According to r2SCAN-D4//ωB97X-D3(BJ), gaseous GaO (name: gallium monoxide) (remark: not checked against measurements) has a vertical ionization energy of 10.15 eV, an adiabatic ionization energy of 9.96 eV, a vertical electron affinity of 2.45 eV and an anion vertical detachment energy of 2.45 eV.

At the CCSD(T)//ωB97X-D3(BJ) level, gaseous ZnH(NEtMe) (name: (ethylmethylamido)hydridozinc) (remark: not checked against measurements) shows a vertical ionization energy of 7.74 eV and an adiabatic ionization energy of 7.56 eV.

According to B2GP-PLYP-D3(BJ)//ωB97X-D3(BJ), gaseous TaF5(PH3) (name: pentafluoro(phosphine)tantalum) (remark: not checked against measurements) has a vertical ionization energy of 11.95 eV, an adiabatic ionization energy (the cation is in loosely held pieces) of 9.83 eV, a vertical electron affinity of -0.02 eV, an adiabatic electron affinity of 0.76 eV and an anion vertical detachment energy of 1.58 eV.

At the CCSD(T)//ωB97X-D3(BJ) level, gaseous In(NCO)2 (name: bis(isocyanato)indium) (remark: not checked against measurements) shows a vertical ionization energy of 9.02 eV, an adiabatic ionization energy of 8.13 eV, a vertical electron affinity of 3.02 eV, an adiabatic electron affinity of 3.67 eV and an anion vertical detachment energy of 4.24 eV.

According to r2SCAN-D4//ωB97X-D3(BJ), gaseous W(vinyl)F5 (name: pentafluoro(vinyl)tungsten) (remark: not checked against measurements) has a vertical ionization energy of 10.82 eV, an adiabatic ionization energy (the cation is rearranged) of 9.54 eV, a vertical electron affinity of 2.18 eV, an adiabatic electron affinity of 2.65 eV and an anion vertical detachment energy of 2.98 eV.

According to ωB97M-V//ωB97X-D3(BJ), gaseous WBr (name: tungsten monobromide) (remark: not checked against measurements; includes a large, rough spin-orbit shift) has a vertical ionization energy of 7.96 eV, an adiabatic ionization energy of 7.81 eV and a vertical electron affinity of 1.68 eV.

At the PBE0-D3(BJ)//ωB97X-D3(BJ) level, gaseous TaH3 (name: tantalum trihydride) (remark: not checked against measurements) shows a vertical ionization energy of 7.99 eV, an adiabatic ionization energy of 7.80 eV, a vertical electron affinity of 0.80 eV, an adiabatic electron affinity of 0.93 eV and an anion vertical detachment energy of 1.11 eV.

According to r2SCAN-D4//ωB97X-D3(BJ), gaseous IrF6 (name: iridium hexafluoride) (remark: not checked against measurements) has a vertical ionization energy of 12.59 eV and an adiabatic ionization energy of 12.61 eV.

At the CCSD(T)//ωB97X-D3(BJ) level, gaseous BH2Me (name: methylborane) shows a vertical ionization energy of 12.13 eV and an adiabatic ionization energy of 10.95 eV.

At the CCSD(T)//ωB97X-D3(BJ) level, gaseous Ta(OH)3 (name: trihydroxotantalum) (remark: not checked against measurements) shows a vertical ionization energy of 6.44 eV and an adiabatic ionization energy of 6.36 eV.

At the ωB97M-V//ωB97X-D3(BJ) level, gaseous Cr(CO)4 (name: tetracarbonylchromium) shows a vertical ionization energy of 7.77 eV.

At the CCSD(T)//ωB97X-D3(BJ) level, gaseous AlMe2(SiMe3) (name: dimethyl(trimethylsilyl)aluminium) (remark: not checked against measurements) shows a vertical ionization energy of 8.39 eV, an adiabatic ionization energy of 7.58 eV, an adiabatic electron affinity of 0.35 eV and an anion vertical detachment energy of 1.00 eV.

At the PBE0-D3(BJ)//ωB97X-D3(BJ) level, gaseous B(OiPr) (name: isopropoxoboron) (remark: not checked against measurements) shows a vertical ionization energy of 8.74 eV and an adiabatic ionization energy of 8.40 eV.

According to PBE0-D3(BJ)//ωB97X-D3(BJ), gaseous AsH2Me (name: methylarsine) has a vertical ionization energy of 9.57 eV and an adiabatic ionization energy of 8.91 eV.

According to ωB97M-V//ωB97X-D3(BJ), gaseous SnPhCl3 (name: trichloro(phenyl)tin) (remark: not checked against measurements) has a vertical ionization energy of 9.79 eV, an adiabatic ionization energy of 9.45 eV, a vertical electron affinity of 0.29 eV, an adiabatic electron affinity of 1.87 eV and an anion vertical detachment energy of 3.34 eV.

At the PBE0-D3(BJ)//ωB97X-D3(BJ) level, gaseous AlH2 (name: aluminium dihydride) (remark: not checked against measurements) shows a vertical ionization energy of 7.99 eV, a vertical electron affinity of 0.64 eV, an adiabatic electron affinity of 0.99 eV and an anion vertical detachment energy of 1.25 eV.

At the B2GP-PLYP-D3(BJ)//ωB97X-D3(BJ) level, gaseous InH3(CO) (name: carbonyltrihydridoindium) (remark: not checked against measurements) shows a vertical ionization energy of 10.16 eV, an adiabatic ionization energy (the cation is in loosely held pieces) of 9.16 eV, an adiabatic electron affinity of 0.52 eV and an anion vertical detachment energy of 1.38 eV.

At the r2SCAN-D4//ωB97X-D3(BJ) level, gaseous Ni(EtCp) (name: (ethylcyclopentadienyl)nickel) shows a vertical ionization energy of 6.32 eV.

According to r2SCAN-D4//ωB97X-D3(BJ), gaseous WF5(NHtBu) (name: (tert-butylamido)pentafluorotungsten) (remark: not checked against measurements) has a vertical ionization energy of 9.97 eV, a vertical electron affinity of 1.80 eV, an adiabatic electron affinity of 2.27 eV and an anion vertical detachment energy of 2.68 eV.

According to B2GP-PLYP-D3(BJ)//ωB97X-D3(BJ), gaseous Sn(tBu)(NMe2) (name: (tert-butyl)(dimethylamido)tin) (remark: not checked against measurements) has a vertical ionization energy of 7.36 eV, an adiabatic ionization energy of 6.93 eV, a vertical electron affinity of 0.30 eV, an adiabatic electron affinity of 0.58 eV and an anion vertical detachment energy of 1.11 eV.

According to CCSD(T)//ωB97X-D3(BJ), gaseous VO(OH)3 (name: trihydroxooxovanadium) (remark: not checked against measurements; spin-contaminated) has a vertical ionization energy of 11.48 eV.

According to PBE0-D3(BJ)//ωB97X-D3(BJ), gaseous Li(MeCp) (name: (methylcyclopentadienyl)lithium) (remark: not checked against measurements) has a vertical ionization energy of 7.61 eV and an adiabatic ionization energy of 7.21 eV.

According to ωB97M-V//ωB97X-D3(BJ), gaseous AuMe(C2H4) (name: (ethylene)(methyl)gold) (remark: not checked against measurements) has a vertical ionization energy of 8.68 eV, an adiabatic ionization energy of 8.48 eV, an adiabatic electron affinity of 0.08 eV and an anion vertical detachment energy of 1.30 eV.

According to PBE0-D3(BJ)//ωB97X-D3(BJ), gaseous Hf(OMe)4(NCMe) (name: (acetonitrile)tetramethoxohafnium) (remark: not checked against measurements) has a vertical ionization energy of 8.40 eV, an adiabatic ionization energy of 7.72 eV, an adiabatic electron affinity of 0.39 eV and an anion vertical detachment energy of 2.25 eV.

At the PBE0-D3(BJ)//ωB97X-D3(BJ) level, gaseous AuMe(CO) (name: carbonyl(methyl)gold) (remark: not checked against measurements) shows a vertical ionization energy of 9.50 eV, an adiabatic ionization energy of 9.25 eV, an adiabatic electron affinity of 0.23 eV and an anion vertical detachment energy of 0.96 eV.

At the ωB97M-V//ωB97X-D3(BJ) level, gaseous P2H4 (name: diphosphane) shows a vertical ionization energy of 9.73 eV.

According to B2GP-PLYP-D3(BJ)//ωB97X-D3(BJ), gaseous GeCl3(OAc) (name: (acetato)trichlorogermane) (remark: not checked against measurements) has a vertical ionization energy of 10.94 eV, an adiabatic ionization energy of 10.20 eV, a vertical electron affinity of 0.24 eV, an adiabatic electron affinity of 1.77 eV and an anion vertical detachment energy of 3.54 eV.

At the r2SCAN-D4//ωB97X-D3(BJ) level, gaseous In(SiH3) (name: (silyl)indium) (remark: not checked against measurements) shows a vertical ionization energy of 7.36 eV, an adiabatic ionization energy of 7.08 eV, a vertical electron affinity of 0.80 eV, an adiabatic electron affinity of 0.88 eV and an anion vertical detachment energy of 0.90 eV.

At the r2SCAN-D4//ωB97X-D3(BJ) level, gaseous SiCpMe3 (name: (cyclopentadienyl)trimethylsilane) (remark: not checked against measurements) shows a vertical ionization energy of 7.95 eV and an adiabatic ionization energy of 7.55 eV.

According to B2GP-PLYP-D3(BJ)//ωB97X-D3(BJ), gaseous SiCl3(acac) (name: (acetylacetonato)trichlorosilane) (remark: not checked against measurements) has a vertical ionization energy of 9.91 eV, an adiabatic ionization energy (the cation is in loosely held pieces) of 8.72 eV, a vertical electron affinity of 0.94 eV, an adiabatic electron affinity of 1.52 eV and an anion vertical detachment energy of 1.97 eV.

At the r2SCAN-D4//ωB97X-D3(BJ) level, gaseous MoOS2 (name: oxodisulfidomolybdenum) (remark: not checked against measurements) shows a vertical ionization energy of 9.21 eV, an adiabatic ionization energy (the cation is rearranged) of 8.52 eV, a vertical electron affinity of 3.12 eV, an adiabatic electron affinity of 3.44 eV and an anion vertical detachment energy of 3.83 eV.

According to CCSD(T)//ωB97X-D3(BJ), gaseous RuO2H (name: hydridodioxoruthenium) (remark: not checked against measurements; spin-contaminated) has a vertical ionization energy of 10.60 eV.